DFT results

With r²SCAN, we obtain for CaAg2Ge (Cmc21) a principal component of the electric field gradient at the calcium site of 1.19 ×10²¹ V/m², a Ca-site field-gradient asymmetry parameter of 0.16, a Ca quadrupolar coupling magnitude of 1.18 MHz, a highest Ca NQR frequency of 0.252 MHz, a principal component of the electric field gradient at the germanium site of -4.60 ×10²¹ V/m² and a Ge-site field-gradient asymmetry parameter of 0.91. Calculations on intermetallic CrMnCo2 (I4/mmm) with r²SCAN yield a principal component of the electric field gradient at the chromium site of -2.11 ×10²¹ V/m², a Cr-site field-gradient asymmetry parameter of 0.00, a Cr quadrupolar coupling magnitude of 7.66 MHz, a highest Cr NQR frequency of 3.83 MHz, a principal component of the electric field gradient at the manganese site of -1.97 ×10²¹ V/m² and a Mn-site field-gradient asymmetry parameter of 0.00.